W(110) coating on ZrO<sub>2</sub>(100) (polar orthorhombic hafnia structure); r2SCAN+rVV10; interface spacing 1.45 Å
trigonal PtSe<sub>2</sub>(0001)/rhombohedral KLaTe<sub>2</sub>(11-20) interface; r2SCAN+rVV10 with HSE06 band edges (remark: this method failed a lab check: a barrier's change between two metals on one substrate); n-type barrier height 1.47 eV; p-type barrier height 0.486 eV
Al1 Th1 (Cmcm, #63); DFT (r2SCAN); theoretical E<sub>g</sub> 0.00 eV
B5 Co1 Ta3 (R32, #155); DFT (r2SCAN); E<sub>form</sub> -0.66 eV/atom
B1 KF(100)/rhombohedral KDyS<sub>2</sub>(10-14) stack; r2SCAN+rVV10 with HSE06 band edges (remark: 4f levels left out); E<sub>v</sub>(KF) - E<sub>v</sub>(KDyS<sub>2</sub>) -4.77 eV; E<sub>c</sub>(KF) - E<sub>c</sub>(KDyS<sub>2</sub>) 0.470 eV
half-Heusler YPtSb(110)/tetragonal Pb<sub>2</sub>ZrTiO<sub>6</sub>(100) [perovskite (110)] stack; r2SCAN+rVV10 with HSE06 band edges; E<sub>v</sub>(YPtSb) - E<sub>v</sub>(Pb<sub>2</sub>ZrTiO<sub>6</sub>) 2.90 eV
orthorhombic perovskite NaMgF<sub>3</sub>(010)/orthorhombic MoO<sub>3</sub>(100) stack; r2SCAN+rVV10 with HSE06 band edges; E<sub>v</sub>(NaMgF<sub>3</sub>) - E<sub>v</sub>(MoO<sub>3</sub>) 0.673 eV; E<sub>c</sub>(NaMgF<sub>3</sub>) - E<sub>c</sub>(MoO<sub>3</sub>) 7.08 eV
rhombohedral Bi<sub>2</sub>Se<sub>3</sub>(0001)/trigonal MgI<sub>2</sub>(0001) stack; r2SCAN+rVV10 with HSE06 band edges; E<sub>v</sub>(Bi<sub>2</sub>Se<sub>3</sub>) - E<sub>v</sub>(MgI<sub>2</sub>) 0.938 eV; E<sub>c</sub>(Bi<sub>2</sub>Se<sub>3</sub>) - E<sub>c</sub>(MgI<sub>2</sub>) -2.98 eV
HfRu2PtIn2 (P4/mmm), partner: GaN(10-10); r2SCAN with HSE06's edges; Schottky barrier height for electrons φ<sub>Bn</sub> at the GaN(10−10) contact, calculated with r2SCAN and HSE06 band-edge positions 1.68 eV; hole Schottky barrier at the interface with GaN(10−10) from r2SCAN using HSE06 band edges 1.52 eV
Mg2 S2 Se1 Zn1 (Cmc2<sub>1</sub>, #36); DFT (r2SCAN); E<sub>form</sub> -1.37 eV/atom
tetragonal Ca<sub>4</sub>Sb<sub>2</sub>O(001)/cubic BeS(110) stack; r2SCAN+rVV10 with HSE06 band edges; E<sub>v</sub>(Ca<sub>4</sub>Sb<sub>2</sub>O) - E<sub>v</sub>(BeS) 2.47 eV; E<sub>c</sub>(Ca<sub>4</sub>Sb<sub>2</sub>O) - E<sub>c</sub>(BeS) -0.245 eV
orthorhombic Ag<sub>3</sub>Sn(001) grown on trirutile MgSb<sub>2</sub>O<sub>6</sub>(100); r2SCAN+rVV10; smallest cross-interface atomic separation 2.11 Å; interface dipole potential -1.86 eV
cubic AlSb(111)A grown on rhombohedral Sb<sub>2</sub>Te<sub>3</sub>(0001), coincidence cell 2; r2SCAN+rVV10; ideal work of separation (W<sub>sep</sub>) 0.492 J m-2; smallest cross-interface atomic separation 2.81 Å; interface dipole potential 0.110 eV
RhGe on InGaAs2(001); DFT (r2SCAN); interfacial energy σ 0.952 J m-2
C49 ZrSi<sub>2</sub>(010)/orthorhombic AlGaN<sub>2</sub>(010) [wurtzite (10-10)] interface, coincidence cell 2; r2SCAN+rVV10 with HSE06 band edges (remark: this method failed a lab check: a barrier's change between two metals on one substrate); n-type barrier height 1.27 eV; p-type barrier height 3.11 eV
Si1 W1 Zr1 (P4/nmm, #129); DFT (r2SCAN); V/N 17.2 Å³ per atom
junction between GaSb<sub>0.5</sub>As<sub>0.5</sub> and Al<sub>0.9375</sub>In<sub>0.0625</sub>As on a (001) In<sub>0.0625</sub>Ga<sub>0.9375</sub>As substrate; HSE06 with spin–orbit coupling; E<sub>c</sub>(Al0.9375In0.0625As) - E<sub>c</sub>(GaSb0.5As0.5) -0.0553 eV; E<sub>v</sub>(GaSb0.5As0.5) - E<sub>v</sub>(Al0.9375In0.0625As) 1.16 eV; theoretical bandgap of GaSb0.5As0.5 0.861 eV; theoretical bandgap of Al0.9375In0.0625As 1.96 eV
B1 MgO(100)/cuprite Cu<sub>2</sub>O(110) stack, coincidence cell 2; r2SCAN+rVV10 with HSE06 band edges; E<sub>v</sub>(MgO) - E<sub>v</sub>(Cu<sub>2</sub>O) -2.19 eV; E<sub>c</sub>(MgO) - E<sub>c</sub>(Cu<sub>2</sub>O) 2.55 eV
C3 Re1 W2 (P-6m2, #187); DFT (r2SCAN); mass density 15.92 g/cm³; E<sub>compound</sub> − E<sub>competing</sub> phases 66 meV atom⁻¹; E<sub>coh</sub> 7.79 eV/atom; Fermi-level density of states 0.21 per eV per atom
InSe(0001) (P6<sub>3</sub>/mmc) grown on rhombohedral Ag<sub>3</sub>AsSe<sub>3</sub>(11-20); r2SCAN+rVV10; ideal work of separation (W<sub>sep</sub>) 0.251 J m-2; smallest cross-interface atomic separation 2.74 Å; interface dipole potential -0.588 eV
P-4m2 InGaSb2(001) [zincblende (100)] on Fd-3m Ge(100); r2SCAN+rVV10 with HSE06 band edges; E<sub>v</sub>(InGaSb<sub>2</sub>) - E<sub>v</sub>(Ge) -0.137 eV; E<sub>c</sub>(InGaSb<sub>2</sub>) - E<sub>c</sub>(Ge) -0.695 eV
Cs1 Mg1 Nb1 O4 (F-43m, #216); DFT (r2SCAN); V/N 23.3 Å³ per atom
orthorhombic Ru<sub>5</sub>Si<sub>3</sub>(100) grown on rhombohedral Al<sub>2</sub>O<sub>3</sub>(0001); r2SCAN+rVV10 (remark: this method failed a lab check: work of separation); ideal work of separation (W<sub>sep</sub>) 1.95 J m-2
B2 Ir1 Mg2 (P4/mbm, #127); DFT (PBEsol); bulk modulus 154 GPa